DFT results

Q: What does r²SCAN give for h-BN-like AlN with 25% In substitution on the cation sublattice, layers constrained to be planar (stress-free, Al$_{36}$In$_{12}$N$_{48}$ SQS supercell, one configuration) (remark: not checked against measurements)?
A: The lattice constant a is 3.394 Å and the lattice constant c is 4.425 Å.

Task: estimate the r²SCAN+rVV10 result for the reaction O-[C3H9Si]* + MoCl5 → O-MoCl4* + [C3H9Si]Cl at a full inhibitor layer of (dimethylamino)trimethylsilane (bound by SiMe3(NMe2) + H* → SiC3H9* + C2H7N; 2.8 per nm²), less one molecule per cell, on OH-covered Cu$_{2}$O(100) (5.6 bridging OH per nm²), a model for native Cu oxide (A = 1.43 nm² per cell) (remark: an unconfirmed saddle).
Answer: reacting Si-Cl distance at the transition state 2.22 Å, reacting Mo-O distance at the transition state 1.88 Å, reacting Si-O distance at the transition state 2.28 Å and reacting Mo-Cl distance at the transition state 2.51 Å

Task: estimate the transition-state theory on r²SCAN+rVV10 result for the reaction C5H7O2* + H* → Hacac at a full inhibitor layer of acetylacetone (enol) (bound by Hacac + OH* → C5H7O2* + H2O; 3.1 per nm²) on non-crystalline Ta$_{2}$O$_{5}$ with 4.7 surface OH groups per square nanometer (A = 1.27 nm² per cell) (remark: this method missed its lab check on layers' densities and losses; a higher saddle may lie on the way; one patch of a glass that a learned potential made; other bonds change too; the loss may only thin the layer; the slab has a lower form).
Answer: log10 of the net rate per site in s⁻¹, ignoring competing reactions (150 °C) -0.5, log10 of the net rate per site in s⁻¹, ignoring competing reactions (250 °C) 2.2, log10 of the net rate per site in s⁻¹, ignoring competing reactions (350 °C) 4.1 and log10 of the net rate per site in s⁻¹, ignoring competing reactions (450 °C) 5.4

Task: estimate the r²SCAN-D4//ωB97X-D3(BJ) result for the gas-phase dissociative ionization e⁻ + GeMe2(OH)2 → GeMe2(OH) + OH⁺ + 2 e⁻ (remark: not checked against measurements).
Answer: thermochemical threshold energy at 0 K 17.42 eV

Q: What does RPBE//rev-vdW-DF2 give for the CH$_{3}$CH$_{2}$CH$_{2}$CH/Mo(110) adsorption system (remark: the same calculation in rev-vdW-DF2 missed its lab check)?
A: The formation energy (against CH4(g) and H2(g)) is 3.20 eV.

Q: What does r²SCAN give for C substituting for O (C$_{O}$) in bixbyite indium(III) oxide (space group Ia$\bar{3}$) (charge state +4) (remark: metastable, as the same atoms form a lower defect)?
A: The Bader charge of O (mean over 2 atoms 3.0 Å from the defect's centre) is -1.27 e, the Bader charge of O (mean over 2 atoms 3.2 Å from the defect's centre) is -1.26 e, the Bader charge of O (one atom 3.4 Å from the defect's centre) is -1.26 e, the Bader charge of In (one atom 3.5 Å from the defect's centre) is 1.86 e and the Bader charge of In (mean over 3 atoms 3.6 Å from the defect's centre) is 1.91 e.

Q: What does transition-state theory on r²SCAN+rVV10 give for the reaction [C5H7O2]* + Ru(EtCp)2 → EtCp* + [C5H7O2]Ru(EtCp)* (Ru(EtCp)2 = bis(ethylcyclopentadienyl)ruthenium) at a full inhibitor layer of acetylacetone (enol) (bound by Hacac + OH* → C5H7O2* + H2O; 3.3 per nm²), less one molecule per cell, on non-crystalline HfO$_{2}$ with 6.7 surface OH groups per square nanometer (lateral cell area 1.19 nm², under 10 Pa of gas) (remark: not checked against measurements; crowded by its periodic images; from a constrained structure, not a true saddle; one patch of a glass that a learned potential made; the final products' energy is unknown; with estimated vibrations)?
A: The log10 of the net rate per site in s⁻¹, ignoring competing reactions (150 °C) is -52.5, the log10 of the net rate per site in s⁻¹, ignoring competing reactions (250 °C) is -42.8 and the log10 of the net rate per site in s⁻¹, ignoring competing reactions (350 °C) is -36.3.

Task: estimate the r²SCAN result for the I2-type BSF on (0001) in zirconium (space group P6$_{3}$/mmc) (2% biaxial tensile strain in the plane) (remark: not checked against measurements).
Answer: fault energy 301 mJ/m²

Task: estimate the scalar-relativistic r²SCAN result for an isolated pair of neutral Na and Ar atoms (lowest electronic state found, classical scattering by the repulsive part of the potential, by centre-of-mass energy) (remark: not checked against measurements).
Answer: momentum-transfer cross section (at 100 eV) 2.85 Å², momentum-transfer cross section (at 300 eV) 1.45 Å², momentum-transfer cross section (at 1000 eV) 0.670 Å² and momentum-transfer cross section (at 3000 eV) 0.268 Å²

Task: estimate the LDA result for Pca2_1 ZrO$_{2}$:(Al,Ga) with 6.25% Al and 6.25% Ga on the cation sublattice and 3.12% charge-compensating V_O on the O sublattice (stress-free, one Zr$_{28}$Al$_{2}$Ga$_{2}$O$_{62}$ SQS, monodomain, 1 = long axis, 3 = polarization direction with fluorite as the nonpolar reference) (remark: not checked against measurements; the polar phase is strongly distorted).
Answer: elastic constant C44 60 GPa, elastic constant C55 46 GPa and elastic constant C66 60 GPa

Task: estimate the r²SCAN on r²SCAN+rVV10 geometries result for one H2O molecule in OSG network (SiCOH) of composition Si$_{27}$C$_{18}$O$_{45}$H$_{54}$ with 1.5 silicon atoms per CH3 group (at the bottleneck of one simulation cell, centered 2 Å from the nearest atom of the unperturbed glass, shortest guest–host contact H···H 2.08 Å) (remark: not checked against measurements; the glass is a bond-switching model; a lower path may be missing).
Answer: barrier to permeation (highest point of the easiest path through the glass, relative to the free gas) 0.06 eV and barrier to diffusion (highest point of the easiest path through the glass, relative to the lowest site) 0.49 eV

Task: estimate the HSE06 on r²SCAN geometries result for a Ga atom (bonded to 4 O; to 5 O without the defect; 3.94 Å from the defect) at an O vacancy (charge 0; the missing O was bonded to 2 Ga and 2 Zn; nearest metals Zn at 1.6 Å, Ga at 1.6 Å, Zn at 2.2 Å, Ga at 2.3 Å and Ga at 3.2 Å) in amorphous Ga-Zn oxide (Ga:Zn = 5:1) (remark: such values missed their lab check; a learned potential made the glass).
Answer: quadrupole coupling C_Q of ⁷¹Ga 20.4 MHz

Task: estimate the transition-state theory on r²SCAN+rVV10 (no better than guessing on published processes) result for the initial uptake of MoO2Cl2 after the inhibitor (dimethylamino)trimethylsilane (100 Pa; a full layer wherever it stays) on bare TiN(100) versus amorphous HfO$_{2}$ with 6.7 OH per nm² (partial pressure of the precursor: 10 Pa) (remark: this method missed its lab check on sticking probabilities; first steps on ideal surfaces, not a film's selectivity; one patch of a glass that a learned potential made; this approach missed its lab check on selectivity).
Answer: log10 of the uptake rate on TiN(100) over that on HfO2 (250 °C) 2.0

Task: estimate the HSE06 (partly with r²SCAN force constants) + T-matrix and Boltzmann transport result for Ru substituting for Si (Ru$_{Si}$) in 4H-silicon carbide (space group P6$_{3}$mc) (4H structure, uncharged defect at the h site of the Si sublattice, mean over all directions) (remark: the same calculation in r2SCAN missed its lab check; rough, as it's largely extrapolated to long waves; from a small supercell, whose images affect the defect strongly).
Answer: lattice thermal conductivity at 300 K (1e21 defects/cm³) 66.2 W/(m K)

Task: estimate the HSE06 + Boltzmann transport with a constant mean free path result for Cs$_{3}$Cu$_{8}$Se$_{6}$ (space group C2/m) (relaxed using the r2SCAN functional, b the shortest axis and a the longest) (remark: the same calculation in r2SCAN missed its lab check; the mean Hall coefficient's sign depends on the scattering that is assumed; so anisotropic that a polycrystal's value can lie far from the mean).
Answer: ordinary weak-field Hall coefficient at 295 K (negative if electron-like) (averaged over directions) 1.68 ×10⁻¹⁰ m³/C

Task: estimate the r²SCAN result for an In atom (bonded to 6 O at 2.13 to 2.29 Å) in amorphous InGaZnO_x (In/Ga/Zn molar ratio 10/1/1) (quenched structure 2, no defects) (remark: such values missed their lab check, which had only other elements; a learned potential made the glass).
Answer: quadrupole coupling C_Q of ¹¹⁵In 151 MHz and field-gradient asymmetry η 0.31

Task: estimate the RPBE result for Si substituting for Al at the Σ3 (112)[1-10] symmetric tilt grain boundary in L12 Al3Sc (one solute atom per 1.64 nm²) (remark: not checked against measurements).
Answer: segregation energy from a substitutional site in bulk Al3Sc (negative if bound) (most stable site) -0.58 eV

Task: estimate the r²SCAN result for Al_Si at the (101) twin boundary of MnP-type NiSi (Γ = 1/1.01 atoms/nm²) (remark: not checked against measurements; the fracture surfaces are metastable).
Answer: Rice-Wang change in the work of separation per solute atom (negative if embrittling) (solute left where the cleavage finds it) 0.12 eV, change in the work of separation per area (solute left where the cleavage finds it) 0.02 J/m² and free-surface segregation energy from a substitutional site in bulk NiSi (negative if bound) (solute left where the cleavage finds it) -0.02 eV

Task: estimate the rev-vdW-DF2 result for θ-TaN(0001) with a full layer of NH in the next N sites and adsorbed BF$_{3}$ (non-dissociative adsorption, θ = 1.12 nm⁻²) (remark: an idealized termination; a bond of the surface opens).
Answer: shortest bond from adsorbate B to surface N 1.54 Å

Q: What does r²SCAN+rVV10//rev-vdW-DF2 give for HCN(ads) → CN(ads) + H(ads) on Si-terminated tetragonal MoSi$_{2}$(112) (remark: the same calculation in rev-vdW-DF2 missed its lab check; the surface itself rearranges)?
A: The activation barrier from the adsorbed reactant is 1.33 eV.

Q: What does CCSD(T)//ωB97X-D3(BJ) give for the gas-phase DEA reaction ZnHF + e⁻ → ZnH + F⁻ (remark: not checked against measurements)?
A: The thermochemical threshold energy at 0 K is 2.25 eV.

Q: What does HSE06 give for regular Zn-O bond near the a-Al$_{2}$O$_{3}$/a-InGa$_{3}$Zn$_{2}$O$_{8}$ interface (0.5 Å into the amorphous InGa3Zn2O8 from interface 2, total charge 0, reaction: among the atoms of Zn-O + H2O, a step that breaks O-Al, Al-O and O-H and forms In-O, O-Al and O-H) (remark: one path at one site in one model; not checked against measurements)?
A: The energy of the initial state relative to the neutral site alone and H2O in the gas is 0.35 eV and the energy of the final state relative to the neutral site alone and H2O in the gas is 0.60 eV.

Q: What does ωB97X-D3(BJ) give for gaseous Zr(NH2)2(NMe2)⁻ (singlet, anion of: diamido(dimethylamido)zirconium)?
A: The Zr-N distance (center to ligand) is 2.073 Å, the smallest N-Zr-N angle is 113 degrees and the largest N-Zr-N angle is 128 degrees.

Task: estimate the CCSD(T) with measured sublimation enthalpies result for the reaction Ir(MeCp)(chd)(g) + 9/2 H2(g) → Ir(s) + 6 C2H4(g) (chd: 1,3-cyclohexadiene).
Answer: reaction enthalpy at 298 K 1.09 eV